Simulation summary

Calculations on the etch step (*O)3Si(CH3) + HF(g) + HF(g) → (*O)2SiF(CH3) + *OH + HF(g) (HF breaking the Si-O back bond, with a second HF as the proton's relay) on amorphous SiO$_{2}$ with 4.1 × 10¹⁴ Si-CH$_{3}$ groups/cm² (at the Si that starts bonded to O at 1.61, O at 1.64, O at 1.66 and C at 1.84 Å, whose 1.66 Å bond breaks, 1.45 nm² cell) with RPBE//r²SCAN+rVV10 (remark: not checked against measurements; one patch of a glass that a learned potential made; one site of one small amorphous model) yield a co-adsorption energy of the two reactant molecules (negative if bound) of -0.38 eV and a reaction energy ΔE at the most favourable site found (isolated reactants to isolated products) of -1.70 eV.
With RPBE//r²SCAN+rVV10, we obtain for the etch step (*Si)SiI3 + HF(g) + H2O(g) → *SiH + H2O(g) + SiI3F(g) (HF breaking the last Si-Si back bond, with H2O as the proton's relay) on Si(111), with one H on each top Si atom (1.15 nm² cell) (remark: not checked against measurements) a co-adsorption energy of the two reactant molecules (negative if bound) of -0.28 eV, an overall reaction energy (isolated reactants to isolated products) of -1.58 eV, a reaction energy before product desorption (relative to isolated reactants) of -1.39 eV and a combined desorption energy of the two volatile products of -0.20 eV.
With HSE06-D3(BJ)//r²SCAN+rVV10, we obtain for the etch step (*N)2(*NH)SiBr + HF(g) + H2O(g) → (*N)2(*NH)SiF + HBr(g) + H2O(g) (HF replacing Br, with H2O as the proton's relay) on (0001)-oriented β-Si$_{3}$N$_{4}$ covered by NH$_{2}$ and NH species at respective areal densities of 6.0 and 6.0 per nm² (1.50 nm² cell) (remark: not checked against measurements) a co-adsorption energy of the two reactant molecules (negative if bound) of -1.14 eV, an overall reaction energy (isolated reactants to isolated products) of -0.37 eV, a reaction energy before product desorption (relative to isolated reactants) of -1.16 eV and a combined desorption energy of the two volatile products of 0.80 eV.
With RPBE//r²SCAN+rVV10, we obtain for the etch step (*Ge)GeF3 + HF(g) + NH3(g) → *GeH + GeF4(g) + NH3(g) (HF breaking the last Ge-Ge back bond, with NH3 as the proton's relay; once the site has reacted with 2 HF) on Ge(110) with a full layer of H, one on each top Ge atom (1.36 nm² cell) (remark: not checked against measurements) a co-adsorption energy of both molecules before reaction (negative if bound) of -0.64 eV, an overall reaction energy, separated reactants to separated products of -1.17 eV, a ΔE from separated reactants to adsorbed products, prior to desorption of -0.81 eV and a desorption energy (E$_{des}$) of both product molecules of -0.36 eV.